First-principles data

r²SCAN+rVV10 run on short-circuited metal-ferroelectric-metal capacitor with (001)-oriented Pca21 Hf0.5Zr0.5O2 and RuAl(110) electrodes, 8 cation planes thick, ordered alloy, CsCl-type RuAl strained to fit the film, abrupt single-domain model, polarization counted from cubic fluorite, with 1 O added for each outermost cation at its top interface, polarized away from the top interface, planes counted from the interface that the polarization points away from (remark: not checked against measurements; an electrode reconstructed) finished: density of states at the Fermi level in cation plane 1 = 0.014 per eV per cation, density of states at the Fermi level in cation plane 2 = 0.00087 per eV per cation, density of states at the Fermi level in cation plane 3 = 5.2e-05 per eV per cation, density of states at the Fermi level in cation plane 4 = 5.5e-06 per eV per cation, density of states at the Fermi level in cation plane 5 = 2.9e-05 per eV per cation, density of states at the Fermi level in cation plane 6 = 0.00037 per eV per cation
r²SCAN+rVV10 run on PbTiO3(001) slab in the tetragonal P4mm phase between two O-terminated IrO2(110) contacts held at equal potential, 11 cation planes thick, ending in TiO2, rutile IrO2 strained to fit the film, abrupt single-domain model, planes counted from the interface that the polarization points away from (remark: not checked against measurements; an electrode reconstructed) finished: density of states at the Fermi level in cation plane 1 = 0.023 per eV per cation, density of states at the Fermi level in cation plane 2 = 0.0069 per eV per cation, density of states at the Fermi level in cation plane 3 = 0.00086 per eV per cation, density of states at the Fermi level in cation plane 4 = 0.00039 per eV per cation, density of states at the Fermi level in cation plane 5 = 4.1e-05 per eV per cation, density of states at the Fermi level in cation plane 6 = 3e-05 per eV per cation
r²SCAN+rVV10 run on Ru/o-Hf0.5Zr0.5O2/Ru stack in short circuit ((001)-oriented Pca2_1 film, (0001)-oriented metal), 8 cation planes thick, ordered alloy, hcp Ru strained to fit the film, abrupt single-domain model, polarization counted from cubic fluorite, polarized from bottom to top, with one O moved from the film's outermost layer into the electrode at the bottom interface, one per 79 Å², neutral cell, planes counted from the interface that the polarization points away from (remark: not checked against measurements; the electrode is strained by up to 5.9%) finished: density of states at the Fermi level in cation plane 1 = 0.060 per eV per cation, density of states at the Fermi level in cation plane 2 = 0.0038 per eV per cation, density of states at the Fermi level in cation plane 3 = 0.00022 per eV per cation, density of states at the Fermi level in cation plane 4 = 1.8e-05 per eV per cation, density of states at the Fermi level in cation plane 5 = 4.9e-05 per eV per cation, density of states at the Fermi level in cation plane 6 = 0.00056 per eV per cation
r²SCAN+rVV10 run on NiAl(110)/wz-AlN(0001)/NiAl(110) stack in short circuit, 8 cation planes thick, CsCl-type NiAl strained to fit the film, abrupt single-domain model, polarized from bottom to top, with one N moved from the film's outermost layer into the electrode at the bottom interface, one per 42 Å², neutral cell, planes counted from the interface that the polarization points away from (remark: not checked against measurements; the electrode is strained by up to 6.0%; an electrode reconstructed) finished: density of states at the Fermi level in cation plane 1 = 0.0074 per eV per cation, density of states at the Fermi level in cation plane 2 = 0.00070 per eV per cation, density of states at the Fermi level in cation plane 3 = 7.3e-05 per eV per cation, density of states at the Fermi level in cation plane 4 = 1e-05 per eV per cation, density of states at the Fermi level in cation plane 5 = 5.1e-05 per eV per cation, density of states at the Fermi level in cation plane 6 = 0.00029 per eV per cation
r²SCAN+rVV10 run on Ru/o-ZrO2/Ru stack in short circuit ((111)-oriented Pca2_1 film, (0001)-oriented metal), 6 cation planes thick, hcp Ru strained to fit the film, abrupt single-domain model, polarization counted from cubic fluorite, with 1/2 O removed and 1/2 F added for each outermost cation at its top interface, polarized away from the top interface, planes counted from the interface that the polarization points away from (remark: not checked against measurements) finished: density of states at the Fermi level in cation plane 1 = 0.099 per eV per cation, density of states at the Fermi level in cation plane 2 = 0.0053 per eV per cation, density of states at the Fermi level in cation plane 3 = 0.00032 per eV per cation, density of states at the Fermi level in cation plane 4 = 0.00034 per eV per cation, density of states at the Fermi level in cation plane 5 = 0.0059 per eV per cation, density of states at the Fermi level in cation plane 6 = 0.12 per eV per cation
r²SCAN+rVV10 run on Mo/o-Hf0.5Zr0.5O2/Mo stack in short circuit ((001)-oriented Pca2_1 film, (110)-oriented metal), 8 cation planes thick, ordered alloy, bcc Mo strained to fit the film, abrupt single-domain model, polarization counted from cubic fluorite, with Al in place of the metal of the electrode's first plane at its top interface, polarized toward the top interface, planes counted from the interface that the polarization points away from (remark: not checked against measurements) finished: density of states at the Fermi level in cation plane 1 = 0.11 per eV per cation, density of states at the Fermi level in cation plane 2 = 0.0079 per eV per cation, density of states at the Fermi level in cation plane 3 = 0.00049 per eV per cation, density of states at the Fermi level in cation plane 4 = 6.5e-05 per eV per cation, density of states at the Fermi level in cation plane 5 = 0.00019 per eV per cation, density of states at the Fermi level in cation plane 6 = 0.0020 per eV per cation
r²SCAN+rVV10 run on HfN(110)/wz-AlN(0001)/HfN(110) stack in short circuit, 8 cation monolayers, rocksalt HfN epitaxially strained to the film, atomically sharp interfaces, monodomain, layers counted along P (remark: not checked against measurements) finished: density of states at the Fermi level in cation plane 1 = 0.0034 per eV per cation, density of states at the Fermi level in cation plane 2 = 0.00023 per eV per cation, density of states at the Fermi level in cation plane 3 = 2.6e-05 per eV per cation, density of states at the Fermi level in cation plane 4 = 3.9e-06 per eV per cation, density of states at the Fermi level in cation plane 5 = 1.6e-05 per eV per cation, density of states at the Fermi level in cation plane 6 = 0.00017 per eV per cation
r²SCAN+rVV10 run on metal-ferroelectric-metal stack of (111)-oriented Pca2_1 Hf0.5Zr0.5O2 and Pt(111) electrodes at zero bias, 6 cation planes thick, ordered alloy, fcc Pt strained to fit the film, abrupt single-domain model, polarization counted from cubic fluorite, with Y in place of all the outermost cations and 1/2 O removed for each outermost cation at its top interface, polarized away from the top interface, planes counted from the interface that the polarization points away from (remark: not checked against measurements) finished: density of states at the Fermi level in cation plane 1 = 0.039 per eV per cation, density of states at the Fermi level in cation plane 2 = 0.0012 per eV per cation, density of states at the Fermi level in cation plane 3 = 5.9e-05 per eV per cation, density of states at the Fermi level in cation plane 4 = 0.00011 per eV per cation, density of states at the Fermi level in cation plane 5 = 0.0021 per eV per cation, density of states at the Fermi level in cation plane 6 = 0.031 per eV per cation